Computed values

Formula & System & Theory & Remark & Log10 of the rate of crossing the barrier in s⁻¹ (from the gas at 1 Torr, per free site, 100 °C) & Log10 of the rate of crossing the barrier in s⁻¹ (from the gas at 1 Torr, per free site, 200 °C) & Log10 of the rate of crossing the barrier in s⁻¹ (from the gas at 1 Torr, per free site, 300 °C) & Log10 of the rate of crossing the barrier in s⁻¹ (from the gas at 1 Torr, per free site, 400 °C) & Log10 of the rate constant of crossing the barrier in s⁻¹ (from the adsorbed state, 100 °C) & Log10 of the rate constant of crossing the barrier in s⁻¹ (from the adsorbed state, 200 °C) \\
\hline
SiO$_2$(101) (α-cristobalite, 4.9 single silanols/nm²) & reaction O-Ti(C5H5)(NMe2)2* + NH3 → O-Ti(C5H5)(NH2)(NMe2)* + HNMe2 (co-reactant's ligand exchange; following O-H* + TiCp(NMe2)3 → O-Ti(C5H5)(NMe2)2* + HNMe2; the grafted Ti is bonded to one O of the surface), in-plane supercell area of 1.63 nm² & transition-state theory on HSE06-D3(BJ)//r²SCAN+rVV10 with a ωB97M-V cluster correction & r2SCAN+rVV10 missed its lab check on barriers; a higher saddle may lie on the way & -3.7 & -2.7 & -2.0 & -1.5 & -2.4 & 0.4 \\